Computed values

At the rev-vdW-DF2 level, the (11-20) surface of TlCdSbBr6 (space group P312) (7.1 Å film) shows an ionization potential (IP) of 6.98 eV.
According to HSE12, a (11-20)-oriented VZnLa2O6 surface (space group #148) (5.6 Å film) (remark: doubtful: this k-mesh is coarse for a metal) has an ionization potential (IP) of 5.83 eV.